Within DFT (r2SCAN), the (11-20) surface of Zr3NbAl2C2 in P3m1 (6.5 Å film) is found to have a surface energy of 2.12 J/m2. Within SevenNet-0 (machine-learned potential), the (110) face of InZnSr4 in #123 (11.2 Å thick) is found to have a surface energy of 0.26 J/m2. The (100) face of Ni2LaSi2 in #129 (8.1 Å thick) was studied in DFT (r2SCAN), where its surface energy equals 1.42 J/m2. The (001) surface of CaMgS2 in Cmcm (8.2 Å film) was studied in rev-vdW-DF2 (remark: doubtful: it includes the strain energy of another functional's geometry), where its surface energy equals 0.50 J/m2. Within hybrid DFT (HSE06), the (110) face of Ga4PtY in #63 (8.1 Å thick) (remark: doubtful: it includes the strain energy of another functional's geometry) is found to have a surface energy of 1.27 J/m2. Within hybrid DFT (HSE06), the (110) face of RuHfSc4 in #123 (6.8 Å thick) (remark: doubtful: it includes the strain energy of another functional's geometry) is found to have a surface energy of 1.59 J/m2. Within AM05, the (10-10) surface of BaLa2Se3 in P-3m1 (11.3 Å film) (remark: doubtful: it includes the strain energy of another functional's geometry) is found to have a surface energy of 1.17 J/m2. The (11-20) face of LuYO3 in #161 (5.7 Å thick) was studied in hybrid DFT (HSE06), where its surface energy equals 1.22 J/m2. The (110) surface of Mg4Pd5Cu in P4/mmm (8.9 Å film) was studied in HSE12 (remark: doubtful: it includes the strain energy of another functional's geometry), where its surface energy equals 1.20 J/m2. The (11-20) face of Ga2Y2Se in #166 (4.1 Å thick) was studied in DFT (PBEsol), where its surface energy equals 1.27 J/m2. The (100) surface of In2Al3P2As3 in C2 (9.1 Å film) was studied in DFT (PBEsol), where its surface energy equals 0.97 J/m2. Within DFT (PBEsol), the (010) surface of Ba6Mg5Ag in Cmmm (9.0 Å film) is found to have a surface energy of 0.51 J/m2. The (0001) surface of CoPt2Al4 in R-3m (6.8 Å film) was studied in DFT (PBEsol), where its surface energy equals 1.55 J/m2. Within DFT (PBEsol), the (100) face of ZnP2 in #33 (18.4 Å thick) is found to have a surface energy of 0.62 J/m2. Within DFT (PBEsol), the (10-10) face of PdY2As2 in #186 (7.4 Å thick) is found to have a surface energy of 1.56 J/m2. The (010) face of MgTe in #59 (21.0 Å thick) was studied in SCAN+rVV10 (remark: doubtful: it includes the strain energy of another functional's geometry), where its surface energy equals 0.33 J/m2.